HSE06@PBE run on In2Al2SbPAs2 in Pm, No. 6 finished: calculated energy band gap = 0.79 eV
r2SCAN meta-GGA run on Rb4GaVF12 in P-3m1, No. 164, neutral F monovacancy (1-fold site), 36-atom host supercell (remark: doubtful: the moment doesn't fit the electron count, so bands are partly filled on this k-mesh) finished: net spin magnetization integrated over the cell = 0.752 μ_B, largest local spin magnetic moment μ_spin = 0.646 μ_B
PET-OMat-S (machine-learned potential) run on Ga2NAs in Pmn21, No. 31 finished: cell volume per atom = 16.9 Å3/atom
DFT-LDA run on Ge3Si3N8 in Imm2, No. 44, Sb substituting for Si (6-fold site), substituted fraction x = 1/6 finished: calculated maximum gap around the Fermi energy = 1.690 eV, calculated HOMO-LUMO energy gap ΔE_HL = 0.000 eV
DFT (PBEsol) run on Mo3CP2 in R32, No. 155, B substituting for C, substituted fraction x = 1/4 finished: electronic density of states near the Fermi level (within about 0.4 eV) = 0.416 states/eV per atom
DFT (PBEsol) run on Mg3ZnS2Te2 in Cmm2, No. 35, Br substituting for S, substituted fraction x = 1/8 finished: a = 8.619 angstrom, unit cell dimension b = 8.541 angstrom, length of lattice vector c = 5.865 angstrom, average distance from the dopant site to its 4 nearest neighbors = 2.873 angstrom, per-atom volume change ΔV/V_0 = 2.254 %
r2SCAN meta-GGA run on Al3NPAs in Imm2, No. 44, (010) surface plane, thickness t = 7.4 Å finished: avg. NN distance r_NN = 2.113 angstrom, slab thickness d between the centres of the outermost atoms = 6.222 angstrom, shortest interatomic distance d_min = 1.862 angstrom
HSE06@PBE run on AlBN2, (11-20) film, about 9 Å thick ({110} on the underlying cubic axes), with P for the outermost N finished: calculated energy band gap = 2.87 eV
r2SCAN meta-GGA run on MgZn5Se6 in Pmm2, No. 25 finished: a = 4.037 angstrom, unit cell dimension b = 12.13 angstrom, length of lattice vector c = 5.712 angstrom
MACE-MPA-0 (machine-learned potential) run on Fe3Co2Ni in Cmmm, No. 65 (remark: doubtful: it relaxed to a cell whose proportions differ from the given one's by over 8%) finished: wavenumber of the lowest-lying optical phonon at the Brillouin zone centre (negative if imaginary) = 90.82 cm^-1
DFT (PBEsol) run on ScAlO3 in C2/m, No. 12 finished: formation energy from the elements = -3.37 eV atom⁻¹
r2SCAN meta-GGA run on scheelite-type AgO4I, (001) surface plane, thickness t = 8.8 Å finished: surface energy per unit area = 0.28 J/m2